DFT results

r²SCAN+D3(BJ) gives a neutral Te vacancy (site 2 of 5) in Hf2Pt3Se5Te5 (P1) (30-atom cell) a mean radial displacement of the defect's first coordination shell (positive outward) of 0.012 angstrom and a largest displacement of a host atom of 0.266 angstrom.
r2SCAN predicts that Ru3CuAl8 (Immm) has a formation energy of -0.57 eV per atom.
PBEsol gives Ga_Sb (site 3 of 3) in AgIr3La2Sb4 (No. 21) (1 in 12) a DOS within ~0.4 eV of E_F of 0.505 states/eV per atom.
LDA predicts that Ga3Ti2 (No. 83) has a theoretical energy band gap of 0.00 eV.